Task: estimate the r2SCAN result for an In atom (with a share of the trapped electrons; neighbours O at 2.13, 2.24, 2.27 and 2.44 Å; nearest metal In at 2.94 Å; 1.9 Å from the defect) at an O vacancy holding one H (charge -1; as H on metal; the missing O was bonded to 2 In and 1 Ga; nearest metals In at 1.9 Å, In at 1.9 Å, Ga at 1.9 Å, In at 3.3 Å and Ga at 3.5 Å) in amorphous In-Ga oxide (In:Ga = 1:2) (remark: not checked against measurements; a learned potential made the glass; metals trap two of the electrons, and in HSE06 such forms are almost never as stable as charge +1; without the cell's charged background, about 0.2 eV higher per unit of positive charge; with the core hole its sign may differ).
Answer: initial-state ΔBE(In 1s) vs. the In mean in the defect-free film 0.26 eV and initial-state chemical shift of the In 1s XPS binding energy from the same atom's defect-free value 0.25 eV

Q: What does r2SCAN give for cleavage fracture on a (0001) plane decorated with Ta_Ru substitutional defects in elemental ruthenium in P6₃/mmc, no. 194 (5.26 Ta atoms/nm² (1 per 3 primitive surface cells), charge-neutral supercell, cleaved between atomic layers 2.13 Å apart)?
A: The tensile stress across the cleavage plane when rigidly opened by 0.25 Å is 30.2 GPa, the tensile stress across the cleavage plane when rigidly opened by 0.45 Å is 37.4 GPa, the tensile stress across the cleavage plane when rigidly opened by 0.56 Å is 38.1 GPa, the tensile stress across the cleavage plane when rigidly opened by 0.65 Å is 37.7 GPa, the tensile stress across the cleavage plane when rigidly opened by 0.9 Å is 33.4 GPa and the tensile stress across the cleavage plane when rigidly opened by 1.4 Å is 21.3 GPa.

Task: estimate the DD-PBE0 on HSE06 geometries result for the Zr–H complex (Zr_Hf–Hᵢ) in monoclinic hafnium(IV) oxide in P2₁/c, no. 14 (charge 0, spin 1/2, about C1 symmetry, nucleus: Hf with 7 O at 2.05 to 2.25 Å, 3.53 Å from the atom with the most spin) (remark: this charge is never the stable one).
Answer: integrated spin magnetization in the atom's Voronoi volume 0.010 electrons

Task: estimate the TASK result for interstitial Ga near the a-Al₂O₃/a-InGaZn₄O₇ interface (4.6 Å inside a-Al₂O₃ from interface 2, O coordination number 4 (q = +3) and 1 (q = +1)) (remark: one site in one model; includes a wider rearrangement of the stack; the defect moves or rebonds away from this site; not converged with the cell's size; its depth differs with its charge; the same calculation in HSE06 missed its lab check).
Answer: effective U for charge state +2 -2.11 eV

Task: estimate the r2SCAN result for Pt substituted at the W position in non-crystalline W₅₀Si₂₀N₃₀ (site-averaged) (remark: a learned potential made the glass).
Answer: q_Bader(Pt) -0.65 e, V_Bader(Pt) 18.9 Å^3, local moment on the Pt atom 0 μ_B and d_min(Pt–X), X = any neighbouring atom 2.09 Å

Task: estimate the HSE06 result for the W–Zn complex (W_In–Zn_Ga) in indium gallium zinc oxide in P2/m, no. 10 (Ga and Zn ordered in rows, charge 0, spin 1, on the In site with 6 O at a mean 2.19 Å, about Cs symmetry, nucleus: Zn with 4 O at 1.97 to 2.07 Å, part of the defect, 3.62 Å from the atom with the most spin) (remark: sensitive to the k-mesh; the isotropic part lacks core polarization).
Answer: isotropic hyperfine coupling constant of ⁶⁷Zn 2.03 MHz and Zn-67 anisotropic HFCC A_dip (A∥ = A_iso + 2A_dip) 0.15 MHz

Q: What does HSE06-D3(BJ)//r2SCAN+rVV10 give for the etch step (*N)3Si(NH2) + HF(g) + NH3(g) → (*N)3SiF + NH3(g) + NH3(g) (HF replacing NH2, with NH3 as the proton's relay) on a-Si₃N₄ (NH₂ areal density = 4.3 nm⁻², NH areal density = 4.3 nm⁻²) (scission of the 1.73 Å bond at the Si with starting Si-N bonds of 1.73, 1.73, 1.79 and 1.79 Å, in-plane cell area 1.16 nm²) (remark: not checked against measurements; its edge-sharing tetrahedra may be unusually reactive; one patch of a glass that a learned potential made; one site of one small amorphous model; the surface is metastable, as it has a lower form)?
A: The overall reaction energy (isolated reactants to isolated products) is -0.97 eV, the reaction energy before product desorption (relative to isolated reactants) is -1.63 eV and the total desorption energy of the two gaseous products is 0.66 eV.

Q: What does r2SCAN give for K migration by the interstitial mechanism in Cu2O in Pn-3m (path: the lowest for long-range travel, charge +1) (remark: a rival form or path lies close; not checked against measurements)?
A: The activation energy for migration under hydrostatic strain, volume change -1.5% is 0.170 eV, the activation energy for migration under hydrostatic strain, volume change +1.5% is 0.454 eV, the minimum hopping barrier among orientations at ε_biaxial = +2% in the (001) plane is 0.237 eV, the Em under [110] uniaxial stress at -1% strain (most favourable orientation) is 0.288 eV and the Em under [110] uniaxial stress at +1% strain (most favourable orientation) is 0.263 eV.